Simulation summary

ordered Cd0.6Mg0.4S0.2Te0.8 (R3m)
functional: DFT-PBEsol
V/N: 32 A^3/atom

KMg4Sb3 (R-3m)
functional: WC
second-order elastic constant C13: 13.38 GPa
second-order elastic constant C33: 40.88 GPa
second-order elastic constant C44: 18.99 GPa
Poisson's ratio from the Hill-averaged bulk and shear moduli: 0.233
longitudinal wave speed c_L in a polycrystal: 4.000 km/s
aggregate shear-wave velocity V_S: 2.359 km/s

ScAsO3 (R3m)
functional: DFT (r2SCAN)
wavenumber of the lowest-lying optical phonon at the Brillouin zone centre (negative if imaginary): 181.0 cm-1

SnSrO3 (Cmcm), uniaxial [100] strain of -0.8%
functional: DFT-PBEsol
static k value: 13
lab value: unstrained SnSrO3 (perovskite, Pnma): static permittivity = 18 (ceramic, 293 K, at 1 MHz)

CdHgSTe (R3m), -3.6% biaxial strain in the (10-10) plane, other dimensions held
functional: hybrid DFT (HSE06)
computed VBM–CBM gap: 0.0 eV

ScZrTaO6 (P42nm), +2.4% biaxial strain in the (001) plane, other dimensions held
functional: DFT-PBEsol
remark: without LO-TO splitting
highest optical phonon frequency at Γ: 768 cm-1

CdSnSe2 (Pmmn), constrained to the SnZnSe2 lattice
functional: r²SCAN+rVV10
electronic density of states near the Fermi level (within about 0.2 eV): 0.026 states/eV per atom

AlTa2 (P6_3/mmc)
functional: DFT (r2SCAN)
wavenumber of the lowest-lying optical phonon at the Brillouin zone centre (negative if imaginary): 34.16 cm-1

Sn2CuPdHf (I-4m2)
functional: DFT (LDA)
computed VBM–CBM gap: 0.0 eV

La4CS2 (Cmmm)
functional: DFT-PBEsol
bulk modulus K: 64 GPa

TiWSiGe (Pmm2)
functional: DFT-PBEsol
electron-phonon resistivity at 300 K: 27 micro-ohm cm

MoP2 (Cmc21), -2% biaxial strain in the (100) plane
functional: PET-MAD-S 1.6 (machine-learned potential)
total energy per atom referenced to zero strain: 13.41 meV per atom
mean biaxial stress (tension positive): -7.763 GPa